Calculated properties

Compound; Space group; Case; Theory; Remark; Result
m-HfO2; -; indium substituting for hafnium complexed with fluorine substituting for oxygen, charge +1, spin 1/2, on the O site with 3 Hf at a mean 2.08 Å, about C1 symmetry, nucleus: F with 2 Hf at 2.13 to 2.15 Å and 1 In at 2.38 Å, part of the defect, 2.8 Å from the atom with the most spin; DD-PBE0 on HSE06 geometries; -; "isotropic ¹⁹F hyperfine coupling a -2.33 MHz; axial ¹⁹F hyperfine coupling b (A∥ = a + 2b) 4.14 MHz; net spin on the atom (in its Voronoi cell) 0.000 electrons"
tetragonal SrTiO3; I4/mcm; Al on Ti's site next to F on O's site, charge +1, spin 1/2, on the O site with 4 Sr and 2 Ti at a mean 2.49 Å, about C1 symmetry, nucleus: F with 1 Al at 2.00 Å, 1 Ti at 2.20 Å and 2 Sr at 2.64 to 2.72 Å, part of the defect, 2.64 Å from the atom with the most spin; r²SCAN on HSE06 geometries; "some of the distortion may be the host's own; in a test radical the isotropic part was over 25% off the all-electron value"; "isotropic ¹⁹F hyperfine coupling a -17.6 MHz; axial ¹⁹F hyperfine coupling b (A∥ = a + 2b) 0.67 MHz"
α-Al2O3; -; gallium substituting for aluminum complexed with fluorine substituting for oxygen, charge 0, spin 1/2, about C1 symmetry, nucleus: F with 3 Al at 1.80 to 2.10 Å, part of the defect, 2.29 Å from the atom with the most spin; DD-PBE0 on HSE06 geometries; this charge is never the stable one; "isotropic ¹⁹F hyperfine coupling a 1364 MHz; axial ¹⁹F hyperfine coupling b (A∥ = a + 2b) 107 MHz; net spin on the atom (in its Voronoi cell) 0.115 electrons"
4H-SiC; -; phosphorus substituting for carbon complexed with fluorine substituting for carbon, 4H polytype, charge +1, spin 1/2, on the quasi-cubic site of C and the quasi-cubic site of C, about C1 symmetry, nucleus: F with 1 Si at 1.63 Å, part of the defect, 2.23 Å from the atom with the most spin; DD-PBE0 on HSE06 geometries; -; "isotropic ¹⁹F hyperfine coupling a 506 MHz; axial ¹⁹F hyperfine coupling b (A∥ = a + 2b) 49.2 MHz; net spin on the atom (in its Voronoi cell) 0.060 electrons"
α-quartz GeO2; -; fluorine substituting for oxygen complexed with fluorine substituting for oxygen, charge -1, spin 1/2, about C1 symmetry, nucleus: F with 1 Ge at 1.83 Å, part of the defect, 1.83 Å from the atom with the most spin; HSE06 hybrid DFT; "this charge is never the stable one; in a test radical the isotropic part was over 25% off the all-electron value"; "isotropic ¹⁹F hyperfine coupling a -47.7 MHz; axial ¹⁹F hyperfine coupling b (A∥ = a + 2b) 24.1 MHz"
ordered Hf0.5Zr0.5O2; No. 7; fluorine substituting for oxygen complexed with aluminum substituting for hafnium, polar orthorhombic phase, Hf and Zr in alternate (001) planes, charge -1, spin 1/2, on the O site with 2 Hf and 1 Zr at a mean 2.11 Å, about C1 symmetry, nucleus: F with 1 Al at 1.93 Å, 1 Hf at 2.40 Å and 1 Zr at 2.56 Å, part of the defect, 2.56 Å from the atom with the most spin; DD-PBE0 on HSE06 geometries; -; "isotropic ¹⁹F hyperfine coupling a 54.3 MHz; axial ¹⁹F hyperfine coupling b (A∥ = a + 2b) 4.71 MHz; net spin on the atom (in its Voronoi cell) 0.010 electrons"